Calculated properties

Task: estimate the PBEsol result for ordered Sn0.5Ge0.5S1.25Se0.75 (space group #8).
Answer: mean distance from Sn to its 6 nearest neighbours 2.599 Å and mean distance from Ge to its 6 nearest neighbours 2.497 Å

Q: What does PBEsol give for ordered Sn0.125Ge0.125Si0.75O2 (space group #71)?
A: The mean distance from Sn to its 6 nearest neighbours is 1.993 Å.

Task: estimate the PBEsol result for HfO8Sn3 (space group #12).
Answer: mean distance from Sn to its 6 nearest neighbours 2.070 Å

Task: estimate the PBE result for ordered Ge0.25Sn0.25Si0.5O2 (space group #47).
Answer: mean distance from Sn to its 6 nearest neighbours 2.007 Å